Within PBEsol ΔSCF on r²SCAN+rVV10 geometries, a surface Ru atom (bonded to H and 9 Ru; 1.2 Å below the adsorbate-free surface's top heavy atom) beside the adsorbed product of the step H2O → OH* + H* (H2O dissociates at a bond to H) on 0.25 ML O(hcp)/Ru(0001)-(2×2) (coverage 0.99 × 10¹⁴ cm⁻²) (remark: the product may have lower forms) is found to have a Ru 3d5/2 BE (vs. EF, one-point calibration to experiment) of 279.55 eV and a Ru 3d5/2 core-level shift with respect to the substrate line of -0.44 eV.
A surface Ru atom (bonded to 6 Al and 4 Ru, and to Zn of the adsorbate; 0.1 Å above the adsorbate-free surface's top heavy atom; one of 2 alike) beside intact adsorbed ZnMe2 on clean RuAl(110) (coverage 1.00 × 10¹⁴ cm⁻²) was studied in RPBE ΔSCF on r²SCAN+rVV10 geometries (remark: its lab check passed, but had no case like this; its calibration, in a metal, may not carry over; at best metastable, as a reacted form is lower), where its Ru 3d5/2 BE (vs. EF, one-point calibration to experiment) equals 278.81 eV.